[optB88-vdW//rev-vdW-DF2] the reaction CH3CHO* → CH3CO* + H* on Cu(111) (remark: not checked against measurements): energy change of the surface reaction, each species adsorbed on its own = 0.29 eV